First-principles data

1. hydroxylated α-cristobalite SiO₂(101) (single silanols, 4.9 OH/nm²), reaction O-H* + Al(OMe)3 → O-Al(OMe)2* + MeOH (first ligand exchange), 1.63 nm² supercell: RPBE//r2SCAN+rVV10 (remark: not checked against measurements) adsorption energy before reaction (negative if bound) -0.80 eV, reaction energy (from the separated reactants to the separated products) -0.88 eV, reaction energy (from the separated reactants to the separated products, at the best site found) -1.01 eV, reaction energy (from the separated reactants to the adsorbed products, before desorption) -1.49 eV, desorption energy of the gaseous product 0.61 eV
2. β-phase Si₃N₄(0001) at coverages of 6.0 NH₂ nm⁻² and 6.0 NH nm⁻², reaction N-WF3(NH2)2* + NH3 → N-WF2(NH2)3* + HF (co-reactant's ligand exchange; following N-H* + WF6 → N-WF5* + HF and then N-WF5* + NH3 → N-WF4(NH2)* + HF and then N-WF4(NH2)* + NH3 → N-WF3(NH2)2* + HF; the grafted W is bonded to one N of the surface; one surface proton has also moved), 1.50 nm² supercell: HSE06-D3(BJ)//r2SCAN+rVV10 (remark: not checked against measurements; includes a rearrangement of the surface; other bonds change too) adsorption energy before reaction (negative if bound) -0.42 eV